| Formula | Symmetry | Method | Conduction-band effective mass [m_0] |
|---|---|---|---|
| monoclinic Ba3Bi2S7 | #12 | r2SCAN+rVV10 | 0.80 |